First-principles data

Au<sub>2</sub>PdSn (C2/m), at 0.5 GPa by DFT (PBE) → density of states N(E) averaged over approximately E<sub>F</sub> ± 0.2 eV 0.392 states/eV per atom, average Fermi velocity 8.657 10⁵ m/s